Calculated properties

Compound  Space group  System  Theory  Result  lab value
MgO (001)  -  8.4 Å slab  PBEsol  ionization potential (IP) 5.27 eV  MgO (Fm-3m): ionisation energy = 6.7 eV (MIES)
monoclinic ZrGe2Si3N8  C2/m, no. 12  -  PBE  electron effective mass m* 0.36 mₑ  -